## Ag2SrCdCl6 [No. 146]
HSE06 hybrid DFT results
ρ: 3.930 g/cm^3
average nearest-neighbor distance: 2.674 Å
lattice constant a: 6.990 Å
lattice parameter c: 18.83 Å
average distance from the Sr site to its 6 nearest neighbors: 2.900 Å